First-principles data

In2Sr3P4 (No. 15) by r2SCAN+rVV10 => average electron effective mass 0.46 m_0